Ag₂CdSiS₃Te (Cm) | DFT-LDA | hole effective mass (harmonic mean over directions) 0.777 mₑ